Computed values

When Rb2CaMgSb2 (P-4m2) is calculated with DFT-HSE06, the calculated widest gap near the Fermi level is 1.781 eV and the calculated gap between filled and empty levels is 1.781 eV.

We ran SevenNet-l3i5 (machine-learned potential) on LaNNiSi (P4/nmm) and found that its bulk modulus is 137 GPa.

When the neutral Vac_Mg defect (next to 3 Ga and 6 Mg) in Ba-Mg-Ga compound BaMg3Ga2 (P-1) (supercell size: 36 atoms) is calculated with DFT-HSE06, the density of states within about 0.4 eV of the Fermi level is 0.442 states/eV per atom.

When the (11-20) surface of Ta2AlC MAX phase (P63/mmc) (6.1 Å film) is calculated with DFT-HSE06, the calculated band gap is 0.00 eV. When bulk Ta2AlC (211 MAX phase, P63/mmc) is measured, the band gap is 0 eV (a metal, no gap).

We ran PET-OMat-S (machine-learned potential) on Ir5ZnAl4 (P4/mmm) and found that its lowest optical phonon at the zone centre (negative if imaginary) is 61.52 cm⁻¹.

When S substituting for As in chalcopyrite CdSiAs2 (I-42d) (1 in 16) is calculated with PET-OMat-S (machine-learned potential), the substitution energy is -0.09 eV.

We ran DFT-PBEsol on the Zr_Ti defect in Ti-Ir-Rh-Ga compound TiIrRhGa (I-4m2) (1 of 8 replaced) and found that its lattice constant a is 4.077 Å, its lattice constant c is 6.819 Å, its mean distance from the doped site to its 12 nearest neighbours is 2.778 Å and its change in volume per atom is 1.302 %.

We ran DFT-r2SCAN on the Zr_Nb defect in Ta-Nb-Mo-Co compound TaNb2MoCo8 (P-4m2) (1 of 4 replaced) and found that its density of states within about 0.4 eV of the Fermi level is 1.440 states/eV per atom.

We ran DFT-HSE06 on the (010) surface of Au-Ag compound Au3Ag4 (Immm) (4.1-Å-thick slab) and found that its calculated band gap is 0.00 eV.

We ran SOGGA on the neutral Ni_Mg defect (6-fold site) in magnesium nickel phosphide (Mg3Ni4P4) (C2/m) (33-site supercell, all Δμ = 0 relative to the elemental phases) (remark: doubtful: it includes the strain energy of another functional's geometry) and found that its formation energy is 1.12 eV.

When the (100) surface of Rb2BaSn2Se4 (C2/m) (8.1 Å film) is calculated with TASK, the calculated smallest direct gap is 2.547 eV.

We ran rVV10 on the neutral Ta_Zr defect in SeTaTe3Zr (P3m1) (24-site supercell, all Δμ = 0 relative to the elemental phases) and found that its formation energy is 1.88 eV.